Calculated properties

InGaZnO₄ quenched into the amorphous state at 270 K ps⁻¹, O atom (bonded to 1 In, 1 Ga and 1 Zn; 3.26 Å from the defect) at an O vacancy (charge 0; the missing O was bonded to 2 In and 1 Zn; nearest metals Zn at 1.7 Å, In at 1.9 Å, In at 2.4 Å, Zn at 2.9 Å and Zn at 3.1 Å) by r²SCAN (remark: not checked against measurements; a learned potential made the glass; with the core hole its sign may differ) -> O 1s XPS binding energy shift (initial-state approximation) referenced to the mean of all O sites in the defect-free film 0.22 eV, O 1s BE shift (initial state only, same atom, defective minus pristine) 0.06 eV